First-principles data

InGa2P2Sb in Imm2, no. 44 was studied in hybrid DFT (HSE06), where its volume equals 25 Å³/atom.
Within PBEsol+DMFT, Nb in Fddd is found to have a largest lasting moment of a d shell in the paramagnet of 0.121 μB, a largest instantaneous moment of a d shell of 1.741 μB and a mass enhancement of the quasiparticles of 1.119.
NbAu4 in I4/m, no. 87 (-0.8% uniaxial strain along [001]) was studied in PBEsol+DMFT, where its largest lasting moment of a d shell in the paramagnet equals 0.499 μB, its largest instantaneous moment of a d shell equals 1.848 μB and its mass enhancement of the quasiparticles equals 1.261.
Within DFT-PBEsol, NbW3 in Immm, no. 71 (at 8 GPa) (remark: without LO-TO splitting) is found to have a highest zone-center phonon of 275 cm-1.
Within hybrid DFT (HSE06), MgCdHgZnTe4 in Pm is found to have a highest zone-centre vibration of the computed cell of 249.3 cm⁻¹ and an energy of mixing from MgCd2ZnTe4 and MgHg2ZnTe4 in the Pmm2 structure of 0.330 meV/atom.
Within r2SCAN+SOC, Ti4AuAg in P4/mmm, no. 123 is found to have a density of states within about 0.2 eV of the Fermi level of 0.479 states/eV per atom.
Within DFT (r2SCAN), GaAl3As2PSb in Cm, no. 8 is found to have a volume of 24 Å³/atom.
Within DFT-PBEsol, Au5InSb in P4/mmm is found to have a resistivity at 300 K of 18 μΩ cm.
Within DFT-PBEsol, CaMg2NBi in P4/mmm, no. 123 (on the lattice of CaMg2NSb) is found to have a calculated band gap of 0.0 eV.
Within r2SCAN+rVV10, Pt2Ni4AlGe5 in I4/mmm, no. 139 is found to have a density of states within about 0.4 eV of the Fermi level of 0.397 states/eV per atom.
Within r2SCAN+D3(BJ), NaH2I in Pmmn, no. 59 is found to have an electron effective mass of 0.38 m_e.
TaPt2Ni in I-4m2, no. 119 was studied in PET-OMat-S (machine-learned potential), where its bulk modulus equals 245 GPa.
Cd2Al2Se5 in P-3m1 (on the lattice of Mg2Al2Se5) was studied in r2SCAN+D3(BJ), where its lowest optical phonon at the zone centre (negative if imaginary) equals 34.83 cm⁻¹.
Within DFT-PBEsol, Cu3VS2Te2 in Cmm2, no. 35 is found to have a transverse speed of sound in a polycrystal of 2.149 km/s and an elastic Debye temperature of 255.7 K.
Within DFT-PBEsol, Cd2HgZn3Te6 in P3m1, no. 156 is found to have a volume of 31 Å³/atom.
CsGaSbH in P3m1, no. 156 was studied in hybrid DFT (HSE06), where its calculated smallest direct gap equals 1.289 eV.
Fr2CdH4 in I4/mmm, no. 139 was studied in DFT (r2SCAN), where its density equals 6.215 g/cm³, its mean distance to the nearest neighbour equals 2.350 Å, its lattice constant a equals 4.465 Å, its lattice constant c equals 15.08 Å and its mean distance from the Cd site to its 6 nearest neighbours equals 2.128 Å.
GeSb2Se4 in R-3m, no. 166 (at 1 GPa) was studied in r2SCAN+rVV10 (remark: without LO-TO splitting), where its highest zone-center phonon equals 213 cm-1.
NbAu in Cmme was studied in hybrid DFT (HSE06), where its volume equals 18 Å³/atom.
ordered Mg0.5Cd0.5O in Pmmn, no. 59 was studied in optB88-vdW, where its lowest optical phonon at the zone centre (negative if imaginary) equals 101.1 cm⁻¹.
HfPt4S10 in C2/m, no. 12 was studied in M06-SX, where its calculated smallest direct gap equals 2.118 eV.
Within DFT (r2SCAN), Mg4SnTe5 in Immm, no. 71 (remark: without LO-TO splitting) is found to have a highest zone-center phonon of 236 cm-1.
CsRb4I2Cl3 in Immm, no. 71 was studied in optB88-vdW (remark: doubtful: it includes the strain energy of another functional's geometry), where its energy of mixing from CsRb4I5 and CsRb4Cl5 in the Immm structure equals 30.48 meV/atom.
Within N12, Al2CoRh3Ni2 in Fmmm, no. 69 is found to have a volume of 12 Å³/atom.